Simulation summary

* O on hfac-precovered Rh(111) (1.3 hfac nm⁻²), 1.57 nm² cell, hfac: hexafluoroacetylacetonate: rev-vdW-DF2 shortest adsorbate-to-substrate O–Rh bond distance 1.99 Å